Calculated properties

| Crystal | Symmetry | Case | Functional | Result |
|---|---|---|---|---|
| VGeSi | F222, No. 22 | - | PBE | lattice constant a 4.685 Å; lattice constant b 8.279 Å; lattice constant c 8.546 Å; density 6.079 g/cm³; mean distance to the nearest neighbour 2.523 Å; shortest distance between two atoms 2.514 Å |
| In$_{2}$Ga$_{2}$Te$_{3}$Se | Fmm2, No. 42 | - | PBEsol | mean distance from Te to its 2 nearest neighbours 2.654 Å |
| Ti$_{2}$CN | P4/mmm, No. 123 | Si atom occupying a C lattice site, substitution level 1/8 | PBEsol | substitution energy 4.04 eV |
| HfMoAs2 | Imm2 | - | PBEsol | lattice constant a 3.342 Å; lattice constant b 3.532 Å; lattice constant c 11.74 Å |
| CdIn | Cmmm, No. 65 | - | PBE | volume 25.0 Å³ per atom |
| SnGe | P6$_{3}$mc, No. 186 | - | PBE | volume 30.0 Å³ per atom |
| Ga$_{6}$TeSe$_{2}$S$_{3}$ | - | two-dimensional crystal | HSE06 | calculated band gap 2.69 eV |
| Sn3Si | P-4m2 | - | PBE | bulk modulus 44 GPa |